Calculated properties

an N dangling bond (backed by two Ga and one Al) with O in place of the N near the interface of Al2O3 on Al0.25Ga0.75N(0001) (1.3 Å into the Al0.25Ga0.75N from interface 2, the N face, (000-1), of Al0.25Ga0.75N against Al2O3) was studied in DFT (r2SCAN) (remark: one site in one model; not checked against measurements), where its passivation reaction energy (negative if exothermic) exchanging atoms with O2 molecules and N2 molecules (Fermi level at mid-gap of Al0.25Ga0.75N) equals -4.12 eV.